In the lab, Li2ZnSnS4 (phase not stated) shows a density of 3.173 g/cm³ (calculated from X-ray cell). At the r2SCAN+rVV10 level, Li2ZnSnS4 [Pc] shows a density of 3.21 g/cm³, an energy above competing phases of -5 meV/atom and a cohesive energy of 3.64 eV/atom.
At the revTPSS level, Zr₂GaC [P6₃/mmc] shows a density of 6.53 g/cm³ and a states at Fermi level of 0.33 per eV per atom.
According to r2SCAN+rVV10, Sc₂S [P4/nmm] has a density of 3.31 g/cm³, an energy above competing phases of 22 meV/atom, a cohesive energy of 5.26 eV/atom and a states at Fermi level of 0.41 per eV per atom.
According to r2SCAN, orthorhombic La₃Ni₂O₇ [Cmcm] has a density of 7.12 g/cm³ and an energy above competing phases of -3 meV/atom.
According to r2SCAN+D4, YTe₂S [Cmcm] has a density of 5.80 g/cm³, an energy above competing phases of 94 meV/atom and a states at Fermi level of 0.15 per eV per atom.
According to HSE06+D3, NbSe₇F₄₈ [R3̄] has a density of 3.11 g/cm³ and an energy above competing phases of 39 meV/atom.
According to r2SCAN, DyBi₃O₆ [R3̄] has a density of 8.51 g/cm³ and an energy above competing phases of 73 meV/atom.
At the r2SCAN level, OsBe4Cd3Sn8P16 [I-4] shows a density of 4.70 g/cm³, an energy above competing phases of 112 meV/atom, a cohesive energy of 3.50 eV/atom and a states at Fermi level of 0.13 per eV per atom.